DFT results

Q: What does r²SCAN+rVV10 give for Pnma CaTiO3(010) on I-42d ZnSnP2(100)?
A: The work of separation is 0.61 J m-2, the minimum distance across the interface d_min is 1.59 Å and the interface dipole potential step ΔV is -0.62 eV.

Q: What does r²SCAN+rVV10 give for the tetragonal ZnSiAs2(110)/tetragonal MgSiAs2(110) interface?
A: The work of separation is 1.05 J m-2, the closest atomic contact across the interface is 2.34 Å and the interfacial dipole shift is 0.31 eV.